Computed values

aqueous [NbO(OH)3(H2O)2], octahedral, singlet | B3LYP-D4/C-PCM with 12 explicit outer waters | mean Nb–O(oxido) bond length 1.760 Å | average Nb–OH bond length 1.970 Å | average niobium–water bond length 2.338 Å | mean number of hydrogen bonds accepted from the solute by outer-shell water molecules 7 | avg. no. of H-bonds accepted from outer H₂O 5.5